Simulation summary

1. aqueous [RuF2(OH)4]²⁻, octahedral, triplet: ωB97M-V/SMD//B3LYP-D4 with no outer waters highest occupied orbital eigenvalue ε$_H$ -8.647 eV, E$_{LUMO}$ (possibly a diffuse state) -0.049 eV, ΔE$_{solv}$ (continuum model) -918.9 kJ/mol, dipole moment in the center-of-mass frame 4.77 D
2. aqueous-phase [Co(C$_4$H$_5$NO$_4$)(H$_2$O)$_3$], octahedral, quartet, ligand bound by 1 amine N and 2 carboxyl O; ligand, in any protonation state: iminodiacetate: ωB97M-V/SMD//B3LYP-D4 with no outer waters highest occupied orbital eigenvalue ε$_H$ -9.270 eV, E$_{LUMO}$ (possibly a diffuse state) 0.577 eV, ΔE$_{solv}$ (continuum model) -298.3 kJ/mol, dipole moment 24.20 D
3. aqueous [Ca(OH)2(H2O)6], distorted dodecahedral, singlet: ωB97M-V/SMD//B3LYP-D4 with no outer waters highest occupied orbital eigenvalue ε$_H$ -10.037 eV, E$_{LUMO}$ (possibly a diffuse state) 0.487 eV, ΔE$_{solv}$ (continuum model) -159.0 kJ/mol, dipole moment 9.72 D
4. Ru(NH$_3$)$_3$(OH)(H$_2$O)$_2$²⁺ (aq), octahedral, S = 1/2: ωB97M-V/SMD//B3LYP-D4 with no outer waters highest occupied orbital eigenvalue ε$_H$ -9.223 eV, E$_{LUMO}$ (possibly a diffuse state) -0.484 eV, ΔE$_{solv}$ (continuum model) -899.3 kJ/mol, dipole moment in the center-of-mass frame 9.01 D
5. aqueous [Cu(C6H6NO6)(H2O)]²⁻, roughly tetrahedral, singlet, ligand bound by 1 amine N and 2 carboxyl O; ligand, in any protonation state: nitrilotriacetate: ωB97M-V/SMD//B3LYP-D4 with no outer waters highest occupied orbital eigenvalue ε$_H$ -7.629 eV, E$_{LUMO}$ (possibly a diffuse state) 0.815 eV, ΔE$_{solv}$ (continuum model) -751.5 kJ/mol, dipole moment in the center-of-mass frame 3.56 D
6. aqueous [Ti(C9H6NO)(OH)3(H2O)], distorted octahedral, singlet, ligand bound by 1 phenolic O and 1 ring N; ligand, in any protonation state: 8-hydroxyquinolinate: ωB97M-V/SMD//B3LYP-D4 with no outer waters highest occupied orbital eigenvalue ε$_H$ -8.073 eV, E$_{LUMO}$ (possibly a diffuse state) -0.061 eV, ΔE$_{solv}$ (continuum model) -112.2 kJ/mol, dipole moment 10.00 D
7. aqueous [Au(C2O4)(H2O)2]⁺, square planar, singlet, ligand bound by 2 carboxyl O; ligand, in any protonation state: oxalate: ωB97M-V/SMD//B3LYP-D4 with no outer waters highest occupied orbital eigenvalue ε$_H$ -10.960 eV, E$_{LUMO}$ (possibly a diffuse state) -2.330 eV, ΔE$_{solv}$ (continuum model) -466.2 kJ/mol, dipole moment in the center-of-mass frame 22.59 D
8. aqueous [SnF(OH)4(H2O)]⁻, octahedral, singlet: ωB97M-V/SMD//B3LYP-D4 with no outer waters highest occupied orbital eigenvalue ε$_H$ -10.469 eV, E$_{LUMO}$ (possibly a diffuse state) 0.407 eV, ΔE$_{solv}$ (continuum model) -337.6 kJ/mol, dipole moment in the center-of-mass frame 6.95 D
9. [Fe(CN)$_4$(H$_2$O)$_2$]²⁻ anion in water, octahedral, singlet, ligand bound by 4 C; ligand, in any protonation state: cyanide: ωB97M-V/SMD//B3LYP-D4 with no outer waters (remark: a species may have a lower form) highest occupied orbital eigenvalue ε$_H$ -8.335 eV, E$_{LUMO}$ (possibly a diffuse state) 0.924 eV, ΔE$_{solv}$ (continuum model) -801.1 kJ/mol, dipole moment in the center-of-mass frame 16.82 D
10. monoanion [MoO$_3$Cl]⁻ in water solution, tetrahedral geometry, singlet state: ωB97M-V/SMD//B3LYP-D4 with no outer waters highest occupied orbital eigenvalue ε$_H$ -10.672 eV, E$_{LUMO}$ (possibly a diffuse state) 0.562 eV, ΔE$_{solv}$ (continuum model) -235.4 kJ/mol, dipole moment in the center-of-mass frame 2.92 D
11. [In(C$_2$H$_4$N$_4$)(H$_2$O)$_5$]³⁺ dissolved in water, octahedral, singlet, ligand bound by 1 ring N, protonated at ring N; ligand, in any protonation state: 3-amino-1,2,4-triazole: ωB97M-V/SMD//B3LYP-D4 with no outer waters highest occupied orbital eigenvalue ε$_H$ -9.448 eV, E$_{LUMO}$ (possibly a diffuse state) -0.087 eV, ΔE$_{solv}$ (continuum model) -1769.3 kJ/mol, dipole moment in the center-of-mass frame 8.40 D
12. aqueous-phase [Ni(C$_4$H$_5$NO$_4$)(H$_2$O)$_3$], octahedral, triplet, ligand bound by 1 amine N and 2 carboxyl O; ligand, in any protonation state: iminodiacetate: ωB97M-V/SMD//B3LYP-D4 with no outer waters highest occupied orbital eigenvalue ε$_H$ -9.442 eV, E$_{LUMO}$ (possibly a diffuse state) 0.575 eV, ΔE$_{solv}$ (continuum model) -289.2 kJ/mol, dipole moment 22.88 D